Computed values

[DFT (r2SCAN)] ruthenium aluminide (RuAl) [Pm-3m], substrate-free layer, 3.13 nm thick, parallel to the (100) plane, atomic layers: 21, termination: Al on both faces: geometry-optimised interlayer separation (layers 1 and 2 from the top) = 1.227 Å, geometry-optimised interlayer separation (layers 2 and 3 from the top) = 1.565 Å, geometry-optimised interlayer separation (layers 3 and 4 from the top) = 1.475 Å